DFT results

trigonal YMgCuP2(10-12) surface [No. 156], outermost layer P, subsurface YCu, from the bulk band edges | r²SCAN | ionization energy: 4.02 eV
tetragonal Cu3PSe4 (copper selenophosphate) [No. 121], (1 0 1) surface plane, outermost layer half a layer of Cu, subsurface Se and Cu, from the bulk band edges | r²SCAN | ionization energy: 4.63 eV